Calculated properties

Calculations on Cs₂GeCl₅I (I4mm, tetragonal) with r²SCAN yield a volume of 33 Å³ per atom.